Calculated properties

r2SCAN gives L12 Ni3Ge (space group Pm-3m) a net magnetic moment of 0.00 μB per atom. r2SCANh gives Ba2AgO3 (space group No. 71) a net magnetic moment of 0.00 μB per atom. r2SCAN gives CaMg4Pd2 (space group P42/mnm) a net magnetic moment of 0.00 μB per atom. r2SCAN gives Ti2Ni3Be (space group P63/mmc) a net magnetic moment of 0.27 μB per atom. r2SCAN gives HfCuSi (space group No. 62) a net magnetic moment of 0.00 μB per atom. r2SCAN predicts that Y3Ni4As4 (space group No. 71) has a net magnetic moment of 0.00 μB per atom. r2SCAN+rVV10 gives Sb4Te3 (space group No. 166) a net magnetic moment of 0.00 μB per atom. r2SCAN gives NbB (space group No. 166) a net magnetic moment of 0.00 μB per atom. HSE06 predicts that In2V2O7 (space group No. 227) has a net magnetic moment of 0.18 μB per atom. HSE06 predicts that ZnMn2Ti3(PO4)6 (space group No. 146) has a net magnetic moment of 0.28 μB per atom. HSE06 predicts that Ba2InOsO6 (space group No. 225) has a net magnetic moment of 0.00 μB per atom. r2SCAN gives Co13Cu3 (space group No. 38) a net magnetic moment of 1.46 μB per atom. r2SCAN+U gives Cu2MoO5 (space group C2/m) (remark: the magnetic order is undecided) a net magnetic moment of 0.12 μB per atom. r2SCAN gives Hf3BN2 (space group Immm) a net magnetic moment of 0.00 μB per atom. r2SCAN+rVV10 predicts that rock-salt BaTe (space group No. 225) has a net magnetic moment of 0.00 μB per atom. r2SCAN gives CaIn (space group No. 139) a net magnetic moment of 0.00 μB per atom. HSE06 predicts that Ag2NiCl4 (space group Cmmm) (remark: the magnetic order is undecided) has a net magnetic moment of 0.00 μB per atom. r2SCAN gives chalcopyrite-type CuPN2 a net magnetic moment of 0.00 μB per atom. r2SCAN predicts that Sr3Ni7N4 (space group Immm) has a net magnetic moment of 0.00 μB per atom. r2SCAN predicts that HoMnSn2 (space group No. 11) (remark: 4f moments left out) has a net magnetic moment of 0.00 μB per atom. r2SCAN0 gives NaSrAs3O9·3H2O (space group No. 2) a net magnetic moment of 0.00 μB per atom. r2SCAN predicts that Ti3Mo3B4 (space group Amm2) has a net magnetic moment of 0.00 μB per atom. r2SCAN gives Ca4Al2Si2O11 (space group No. 5) a net magnetic moment of 0.00 μB per atom. r2SCAN predicts that CaMo6S8 (space group R-3) has a net magnetic moment of 0.00 μB per atom. r2SCAN+U+rVV10 gives Cu2Zn3O2(AsO4)2 (space group No. 2) a net magnetic moment of 0.00 μB per atom. r2SCAN gives Mn3Ga (space group No. 139) a net magnetic moment of 0.86 μB per atom. Experiment gives it a saturation moment per atom of 0.25 μB (tetragonal D0_22, approximate value). r2SCAN gives GaAsO4·H2O (space group No. 2) a net magnetic moment of 0.00 μB per atom. r2SCAN predicts that double perovskite Ba2ScNbO6 has a net magnetic moment of 0.00 μB per atom. r2SCAN predicts that Zr8FeRh3 (space group No. 21) (remark: the magnetic order is undecided) has a net magnetic moment of 0.19 μB per atom. OFR2 predicts that Ti3Pd (space group No. 223) has a net magnetic moment of 0.00 μB per atom. r2SCAN predicts that Ca2BeN2 (space group I4/mmm) has a net magnetic moment of 0.00 μB per atom. revTPSS predicts that Co2Si (space group No. 62) (remark: the magnetic order is undecided) has a net magnetic moment of 0.25 μB per atom.